| crystal | case | functional | remark | ¹⁷O C_Q [MHz] |
|---|---|---|---|---|
| low-density amorphous structure of InGaZnO₄ at 5.53 grams per cubic centimetre | O atom (bonded to 1 In, 1 Ga and 1 Zn at 1.81 to 2.10 Å) (the lower in coupling of 2 such), pristine, quenched model 1 | r2SCAN with semicore states | such values missed their lab check; a learned potential made the glass | 4.37 |